Formula & Symmetry & Theory & Result \\
\hline
Th$_{2}$PbO$_{4}$F$_{2}$ & Pmmn & r2SCAN & formation energy per atom -3.60 eV/atom \\
Cu$_{3}$K$_{5}$Cl$_{9}$ & I4mm & r²SCAN+rVV10 & formation energy per atom -1.62 eV/atom \\
HoV2Ru4Ge2 & P4/mmm & PBE & B$_{0}$ 172 GPa \\
MgMoO4 & P3121 & G0W0 from r²SCAN, before the exciton & computed G0W0 band gap without excitonic effects 7.89 eV \\